{"compound": "amorphous Ga-Zn oxide (Ga:Zn = 2:1)", "system": "O atom (bonded to 3 Ga at 1.83 to 1.91 Å), defect-free, quenched sample 7", "method": "r2SCAN with semicore states", "remark": "such values missed their lab check; a learned potential made the glass", "quadrupole coupling C_Q of ¹⁷O [MHz]": 5.76}
{"compound": "a-In–Ga–Zn–O with cation ratio In:Ga:Zn = 3:2:1", "system": "O atom (bonded to 2 In and 1 Ga; 3.41 Å from the defect) at an O vacancy holding one H (charge -1; as H on metal; the missing O was bonded to 1 In, 2 Ga and 1 Zn; nearest metals Ga at 1.8 Å, Ga at 2.2 Å, In at 2.5 Å, Ga at 3.0 Å and Zn at 3.2 Å)", "method": "DFT-r2SCAN", "remark": "such values missed their lab check; a learned potential made the glass; it may ionize in a larger cell; metals trap two of the electrons, and in HSE06 such forms are almost never as stable as charge +1; includes a lasting rearrangement of the glass", "quadrupole coupling C_Q of ¹⁷O [MHz]": 5.24, "field-gradient asymmetry η": 0.54}
{"compound": "a-Ga2O3", "system": "O atom (bonded to 3 Ga at 1.82 to 2.03 Å), melt-quench model no. 8, without defects", "method": "r2SCAN with semicore states", "remark": "such values missed their lab check; a learned potential made the glass", "quadrupole coupling C_Q of ¹⁷O [MHz]": 4.92}
{"compound": "a-In-Zn-O (cation ratio In:Zn = 1:5)", "system": "O atom (bonded to 4 Zn; 3.34 Å from the defect) at an O vacancy (charge 0; the missing O was bonded to 2 In and 2 Zn; nearest metals In at 1.7 Å, Zn at 1.9 Å, Zn at 2.1 Å, In at 2.9 Å and Zn at 3.2 Å)", "method": "HSE06 on r2SCAN geometries", "remark": "such values missed their lab check; a learned potential made the glass; it may ionize in a larger cell", "quadrupole coupling C_Q of ¹⁷O [MHz]": -2.10}
{"compound": "amorphous Ga-Zn oxide (Ga:Zn = 5:1)", "system": "O atom (bonded to 3 Ga; 2.19 Å from the defect) at an O vacancy (charge +2; the missing O was bonded to 2 Ga and 1 Zn; nearest metals Zn at 2.2 Å, Ga at 2.4 Å, Ga at 2.9 Å, Zn at 3.3 Å and Ga at 3.3 Å)", "method": "DFT-r2SCAN", "remark": "such values missed their lab check; a learned potential made the glass; includes a lasting rearrangement of the glass", "quadrupole coupling C_Q of ¹⁷O [MHz]": 4.10, "field-gradient asymmetry η": 0.82}
{"compound": "a-Ga-Zn-O (cation ratio Ga:Zn = 1:2)", "system": "O atom (bonded to 1 Ga and 2 Zn; 3.41 Å from the defect) at interstitial H (charge -1; as a hydroxyl; nearest metals Ga at 2.5 Å, Zn at 2.6 Å, Ga at 2.7 Å, Zn at 2.7 Å and Zn at 2.7 Å)", "method": "DFT-r2SCAN", "remark": "such values missed their lab check; a learned potential made the glass; metals trap two of the electrons, and in HSE06 such forms are almost never as stable as charge +1", "quadrupole coupling C_Q of ¹⁷O [MHz]": 4.06, "field-gradient asymmetry η": 0.85}
{"compound": "a-In-Ga-O (cation ratio In:Ga = 1:2)", "system": "O atom (bonded to 4 Ga; to 3 Ga without the defect; 3.19 Å from the defect) at an O vacancy holding one H (charge -1; as H on metal; the missing O was bonded to 2 Ga; nearest metals Ga at 1.4 Å, Ga at 1.7 Å, Ga at 2.6 Å, In at 2.9 Å and In at 3.5 Å)", "method": "HSE06 on r2SCAN geometries", "remark": "such values missed their lab check; a learned potential made the glass; metals trap two of the electrons, and in HSE06 such forms are almost never as stable as charge +1", "quadrupole coupling C_Q of ¹⁷O [MHz]": -3.98}
{"compound": "amorphous In-Ga-Zn oxide (In:Ga:Zn = 2:1:3)", "system": "O atom (bonded to 1 In, 1 Ga and 2 Zn; 2.82 Å from the defect) at an O vacancy holding one H (charge -1; as H on metal; the missing O was bonded to 2 In and 1 Ga; nearest metals Ga at 2.0 Å, In at 2.4 Å, In at 2.4 Å, Zn at 3.1 Å and Ga at 3.1 Å)", "method": "DFT-r2SCAN", "remark": "such values missed their lab check; a learned potential made the glass; it may ionize in a larger cell; metals trap two of the electrons, and in HSE06 such forms are almost never as stable as charge +1; includes a lasting rearrangement of the glass", "quadrupole coupling C_Q of ¹⁷O [MHz]": -2.39, "field-gradient asymmetry η": 0.82}
{"compound": "amorphous InGaZnO4 (cooled at 3 K/ps)", "system": "O atom (bonded to 1 In, 1 Ga and 2 Zn; 3.29 Å from the defect) at an O vacancy with one H 3.7 Å away (charge -1; as H on metal; the missing O was bonded to 1 In, 1 Ga and 2 Zn; the metals nearest to the vacant site are Ga at 1.2 Å, Ga at 1.7 Å, Ga at 2.8 Å, Zn at 3.0 Å and In at 3.3 Å)", "method": "DFT-r2SCAN", "remark": "such values missed their lab check; a learned potential made the glass; it may ionize in a larger cell; metals trap two of the electrons, and in HSE06 such forms are almost never as stable as charge +1; the sign means little, as η is near 1", "quadrupole coupling C_Q of ¹⁷O [MHz]": 3.12, "field-gradient asymmetry η": 0.99}
{"compound": "amorphous In-Ga-Zn oxide (In:Ga:Zn = 1:4:1)", "system": "O atom (bonded to 1 Ga and 2 Zn at 1.82 to 2.03 Å), defect-free, quenched sample 5", "method": "r2SCAN with semicore states", "remark": "such values missed their lab check; a learned potential made the glass", "quadrupole coupling C_Q of ¹⁷O [MHz]": 4.66}
{"compound": "a-In-Zn-O (cation ratio In:Zn = 1:2)", "system": "O atom (bonded to 3 In and 1 Zn; 2.95 Å from the defect) at an O vacancy holding one H (charge -1; as H on metal; the missing O was bonded to 5 Zn; nearest metals Zn at 1.8 Å, Zn at 1.9 Å, Zn at 2.1 Å, Zn at 2.2 Å and Zn at 2.3 Å)", "method": "LAK on r2SCAN geometries", "remark": "such values missed their lab check; a learned potential made the glass; it may ionize in a larger cell; metals trap two of the electrons, and in HSE06 such forms are almost never as stable as charge +1", "quadrupole coupling C_Q of ¹⁷O [MHz]": 2.44}
{"compound": "a-In–Ga–Zn–O with cation ratio In:Ga:Zn = 5:1:3", "system": "O atom (bonded to 3 In and 1 Zn; 3.87 Å from the defect) at an O vacancy (charge +2; the missing O was bonded to 3 In and 1 Zn; nearest metals Zn at 2.1 Å, In at 2.5 Å, In at 2.6 Å, In at 2.8 Å and Zn at 3.1 Å)", "method": "HSE06 on r2SCAN geometries", "remark": "such values missed their lab check; a learned potential made the glass; includes a lasting rearrangement of the glass", "quadrupole coupling C_Q of ¹⁷O [MHz]": 1.26}
{"compound": "a-In-Ga-O (cation ratio In:Ga = 1:5)", "system": "O atom (bonded to 1 In and 2 Ga at 1.80 to 2.16 Å), melt-quench model no. 5, without defects", "method": "LAK on r2SCAN geometries", "remark": "such values missed their lab check; a learned potential made the glass", "quadrupole coupling C_Q of ¹⁷O [MHz]": 4.65}
{"compound": "a-In–Ga–Zn–O with cation ratio In:Ga:Zn = 2:3:1", "system": "O atom (bonded to 1 In and 2 Ga; to 2 In and 2 Ga without the defect; 3.36 Å from the defect) at an O vacancy (charge +2; the missing O was bonded to 2 In and 2 Ga; nearest metals Ga at 2.2 Å, In at 2.4 Å, In at 2.5 Å, Ga at 3.0 Å and Ga at 3.3 Å)", "method": "DFT-r2SCAN", "remark": "such values missed their lab check; a learned potential made the glass", "quadrupole coupling C_Q of ¹⁷O [MHz]": -2.67, "field-gradient asymmetry η": 0.45}
{"compound": "a-In-Zn-O (cation ratio In:Zn = 5:1)", "system": "O atom (bonded to 3 In at 2.07 to 2.14 Å), melt-quench model no. 7, without defects", "method": "r2SCAN with semicore states", "remark": "such values missed their lab check; a learned potential made the glass", "quadrupole coupling C_Q of ¹⁷O [MHz]": 3.76}
{"compound": "a-In–Ga–Zn–O with cation ratio In:Ga:Zn = 3:1:1", "system": "O atom (bonded to 2 In and 1 Zn at 1.93 to 2.09 Å), melt-quench model no. 8, without defects", "method": "r2SCAN with semicore states", "remark": "such values missed their lab check; a learned potential made the glass", "quadrupole coupling C_Q of ¹⁷O [MHz]": 3.90}
{"compound": "a-In–Ga–Zn–O with cation ratio In:Ga:Zn = 4:1:1", "system": "O atom (bonded to 1 In and 3 Ga at 1.91 to 2.16 Å), melt-quench model no. 7, without defects", "method": "r2SCAN with semicore states", "remark": "such values missed their lab check; a learned potential made the glass", "quadrupole coupling C_Q of ¹⁷O [MHz]": -3.05}
{"compound": "amorphous Ga-Zn oxide (Ga:Zn = 1:1)", "system": "O atom (bonded to 2 Ga and 1 Zn; 2.91 Å from the defect) at interstitial H (charge -1; as H on metal; nearest metals Zn at 1.7 Å, Zn at 1.7 Å, Zn at 3.2 Å, Ga at 3.3 Å and Ga at 3.3 Å)", "method": "HSE06 on r2SCAN geometries", "remark": "such values missed their lab check; a learned potential made the glass; usually not the lowest form at this charge", "quadrupole coupling C_Q of ¹⁷O [MHz]": 6.33}
{"compound": "a-In-Zn-O (cation ratio In:Zn = 2:1)", "system": "O atom (bonded to 1 In and 2 Zn; 1.97 Å from the defect) at interstitial H (charge +1; as a hydroxyl; nearest metals Zn at 2.4 Å, In at 2.5 Å, Zn at 2.5 Å, In at 2.9 Å and Zn at 3.1 Å)", "method": "HSE06 on r2SCAN geometries", "remark": "such values missed their lab check; a learned potential made the glass", "quadrupole coupling C_Q of ¹⁷O [MHz]": 4.39}
{"compound": "amorphous In-Ga-Zn oxide (In:Ga:Zn = 2:1:2)", "system": "O atom (bonded to 3 In and 1 Zn; 3.79 Å from the defect) at interstitial H (charge +1; as a hydroxyl; nearest metals Zn at 2.4 Å, Zn at 2.4 Å, In at 2.5 Å, In at 2.6 Å and Ga at 2.7 Å)", "method": "HSE06 on r2SCAN geometries", "remark": "such values missed their lab check; a learned potential made the glass", "quadrupole coupling C_Q of ¹⁷O [MHz]": 2.57}
{"compound": "a-In-Ga-O (cation ratio In:Ga = 3:1)", "system": "O atom (bonded to 1 In and 3 Ga; 3.23 Å from the defect) at interstitial H (charge +1; as a hydroxyl; nearest metals In at 2.6 Å, Ga at 2.6 Å, Ga at 2.7 Å, In at 2.9 Å and In at 2.9 Å)", "method": "DFT-r2SCAN", "remark": "such values missed their lab check; a learned potential made the glass; the sign means little, as η is near 1", "quadrupole coupling C_Q of ¹⁷O [MHz]": -2.14, "field-gradient asymmetry η": 1}
{"compound": "a-In–Ga–Zn–O with cation ratio In:Ga:Zn = 10:1:1", "system": "O atom (bonded to 3 In at 2.06 to 2.24 Å), melt-quench model no. 6, without defects", "method": "r2SCAN with semicore states", "remark": "such values missed their lab check; a learned potential made the glass", "quadrupole coupling C_Q of ¹⁷O [MHz]": -3.72}
{"compound": "a-In-Ga-O (cation ratio In:Ga = 2:1)", "system": "O atom (bonded to 2 In and 1 Ga; 3.02 Å from the defect) at an O vacancy (charge 0; the missing O was bonded to 4 In; nearest metals In at 1.6 Å, In at 2.2 Å, In at 2.2 Å, In at 2.6 Å and In at 3.6 Å)", "method": "HSE06 on r2SCAN geometries", "remark": "such values missed their lab check; a learned potential made the glass", "quadrupole coupling C_Q of ¹⁷O [MHz]": 4.50}
{"compound": "amorphous In-Ga oxide (In:Ga = 1:1)", "system": "O atom (bonded to 1 In and 2 Ga; 2.94 Å from the defect) at an O vacancy holding one H (charge +1; as H on metal; the missing O was bonded to 1 In and 2 Ga; nearest metals Ga at 1.9 Å, In at 2.3 Å, Ga at 2.8 Å, In at 3.5 Å and In at 3.6 Å)", "method": "HSE06 on r2SCAN geometries", "remark": "such values missed their lab check; a learned potential made the glass", "quadrupole coupling C_Q of ¹⁷O [MHz]": 5.77}